Computed values

## Cs3TlF4 (R3m), +2% biaxial strain in the (0001) plane, other dimensions held
hybrid DFT (HSE06) results
softest optical mode frequency at q = 0 (negative if unstable): 37.35 1/cm

## SnPbGe4S2Te4 (Cm), +3% biaxial strain in the (001) plane
DFT (r2SCAN) results
softest optical mode frequency at q = 0 (negative if unstable): 34.77 1/cm

## B2PAs (Pmc21, no. 26), +1.2% biaxial strain in the (001) plane
rSCAN results
volume per atom: 12.9 Å³/atom

## BaRh2Sn (R-3m, no. 166)
DFT (r2SCAN) results
D_calc: 7.590 g/cm3
nearest-neighbor distance averaged over all atoms: 2.791 Å
unit-cell parameter a: 4.567 Å
c lattice constant: 16.78 Å
⟨d_NN⟩ (Sn site, 6-fold coordination): 2.664 Å